Calculated properties

r2SCAN+U run on NaFeGe2O6 (space group C2/c) finished: calculated Eg (direct) = 3.07 eV
DFT (r2SCAN) run on CaNi3O6 (space group C2/m) finished: crystallographic density Dx = 4.56 g/cm3, energy above the lowest-energy combination of other phases = -8 meV atom⁻¹, E_coh per atom = 4.82 eV atom⁻¹